At the r²SCAN level, a Zn atom (bonded to 4 O; 2.47 Å from the defect) at interstitial H (charge -1; as a hydroxyl; nearest metals Zn at 2.5 Å, In at 2.7 Å, In at 2.7 Å, Zn at 3.1 Å and In at 3.3 Å) in low-density a-InGaZnO4 model with ρ = 5.24 g·cm⁻³ (remark: not checked against measurements; a learned potential made the glass; it may ionize in a larger cell; metals trap two of the electrons, and in HSE06 such forms are almost never as stable as charge +1; includes a lasting rearrangement of the glass; without the cell's charged background, about 0.2 eV higher per unit of positive charge; with the core hole its sign may differ) shows a Zn 1s binding energy shift in the initial-state approximation, relative to the Zn mean in the pristine film of -0.08 eV and an initial-state contribution to the Zn 1s binding energy shift, referenced to the same atom with no defect present of -0.09 eV.